## near-interface O vacancy in polar-face SiO2/4H-SiC interface model 3, 5.3 Å into the a-SiO2 from interface 1, (0001) Si face of 4H-SiC in contact with SiO2, bonded to 2 Si
TASK results
remark: one site in one model; shallow levels aren't counted
stable charge with the Fermi level at the VBM of 4H-SiC: 2 e
stable charge with the Fermi level at the CBM of 4H-SiC: 0.00 e